{"compound": "CaBi(BO₃)₂", "space_group": "R3̄", "method": "DFT (r2SCAN)", "rms displacement at 298 K (O, c) [Å]": 0.118, "rms displacement at 298 K (O, perpendicular to c) [Å]": 0.090}
{"compound": "LiMnO₄·3H₂O", "space_group": "P6₃mc", "system": "negative charge carriers (e⁻)", "method": "r2SCAN with spin–orbit coupling", "remark": "The electrons are so heavy that they may hop rather than move in bands, which the calculation assumes", "Seebeck coefficient at 300 K (doping 1e+18 per cm³) [μV/K]": -860, "Seebeck coefficient at 300 K (doping 1e+19 per cm³) [μV/K]": -662, "Seebeck coefficient at 300 K (doping 1e+20 per cm³) [μV/K]": -464, "Seebeck coefficient at 300 K (doping 1e+21 per cm³) [μV/K]": -268}
{"compound": "BaNb2O6", "space_group": "C2221", "system": "holes", "method": "r2SCAN with spin–orbit coupling", "remark": "The holes are so heavy that they may hop rather than move in bands, which the calculation assumes", "highest power factor over relaxation time (300 K) [×10¹⁰ W/(m K² s)]": 7.2, "highest power factor over relaxation time (600 K) [×10¹⁰ W/(m K² s)]": 9.1, "highest power factor over relaxation time (900 K) [×10¹⁰ W/(m K² s)]": 9.9}
{"compound": "RbMnCl₃", "space_group": "Pm3̄m", "method": "r2SCAN+U and HSE06", "electronic permittivity": 2.98, "ionic permittivity": 7.62, "refractive index": 1.73, "birefringence": 0.000, "reflectance below the gap": 0.071, "electronic polarisability [Å³ per formula unit]": 12.4, "expt.": "RbMnCl3 (hexagonal, P63/mmc): refractive index 1.7062 (at 579.1 nm, along c)"}